Computed values

Q: What does r2SCAN molecular dynamics give for the recoil ejection of Ru from the surface of Ru(0001), with a quarter layer of O in hcp hollows (2×2) (out-of-plane outward kick to Ru, recoil energy 9.66 eV, surface bonds 10 Ru-Ru and 1 Ru-O, 1.14 Å below the highest atom, 1.01 nm² cell, T 0 K, one MD run)?
A: The kinetic energy of the Ru along the normal (at 127.47 fs) is 1.20 eV and the kinetic energy of the Ru along the normal (at 163.47 fs) is 0.85 eV.